First-principles data

MoNiIrSi2 (P21/m); DFT (r2SCAN); formation enthalpy: -0.52 eV per atom
L12-ordered Fe3Pt, double counting: fixed, bands: r2scan, kelvin: 600; r2SCAN+DMFT at 600 K with a fixed double counting, paramagnetic; DMFT bandgap E_g in the PM phase: 0.0 eV; maximum persistent local magnetic moment along one axis in the paramagnetic state (DMFT): 1.90 μ_B